Simulation summary

α-cristobalite SiO2(101) surface with a single-silanol density of 4.9 nm⁻², reaction O-SiMe3* + H2O → O-H* + SiMe3(OH) (inhibitor's displacement; following O-H* + SiMe3(NMe2) → O-SiMe3* + HNMe2; the grafted Si is bonded to one O of the surface), 1.63 nm² cell
functional: ωB97M-V//r2SCAN+rVV10
remark: not checked against measurements
activation barrier (from the adsorbed state): 1.72 eV
transition-state energy (relative to the separated reactants): 1.10 eV
reverse barrier (from the adsorbed products): 1.43 eV